Calculated properties

At the r2SCAN on HSE06 geometries level, an O self-interstitial adjacent to a Si substitutional on Hf (O_i–Si_Hf) in HfZrO4 (Pc, #7) (polar orthorhombic phase, Hf and Zr in alternate (001) planes, charge +1, spin 1/2, about C1 symmetry, nucleus: O with 1 O at 1.31 Å and 1 Si at 1.83 Å, part of the defect and with the most spin) (remark: this charge is never the stable one) shows an e²qQ/h for ¹⁷O of 12.3 MHz and a local spin population from Voronoi analysis of 0.516 electrons. According to r2SCAN on HSE06 geometries, a Si substitutional on Al adjacent to a Hf substitutional on Al (Si_Al–Hf_Al) in alpha-Al2O3 (charge +1, spin 1/2, about C3 symmetry, nucleus: O with 2 Al at 1.80 to 1.81 Å and 1 Hf at 2.04 Å, 2.39 Å from the atom with the most spin, mean of 3 alike) (remark: this charge is never the stable one) has an e²qQ/h for ¹⁷O of -2.54 MHz and a local spin population from Voronoi analysis of 0.111 electrons. According to r2SCAN on HSE06 geometries, a La substitutional on Hf adjacent to a La substitutional on Hf (La_Hf–La_Hf) in baddeleyite-type HfO2 (charge -1, spin 1/2, about C1 symmetry, nucleus: O with 2 Hf at 2.08 to 2.12 Å and 2 La at 2.38 to 2.39 Å, 2.52 Å from the atom with the most spin) (remark: this charge is never the stable one; the sign means little, as η is near 1) has an e²qQ/h for ¹⁷O of 1.27 MHz. According to r2SCAN on HSE06 geometries, an Ir substitutional on Zr (Ir_Zr) in monoclinic ZrO2 (charge +3, spin 2, about C1 symmetry, nucleus: O with 1 Ir at 1.92 Å and 2 Zr at 2.15 to 2.16 Å, 1.92 Å from the atom with the most spin) has an e²qQ/h for ¹⁷O of -4.73 MHz and a local spin population from Voronoi analysis of 0.153 electrons. At the PBEsol on HSE06 geometries level, a vacancy on the O sublattice adjacent to a La substitutional on Hf (V_O–La_Hf) in zircon-type HfSiO4 (charge 0, spin 1/2, about Cs symmetry, nucleus: O with 1 Si at 1.64 Å and 2 Hf at 2.11 to 2.32 Å, 3.29 Å from the atom with the most spin, mean of 2 alike) (remark: this charge is never the stable one; the sign means little, as η is near 1) shows an e²qQ/h for ¹⁷O of -2.75 MHz.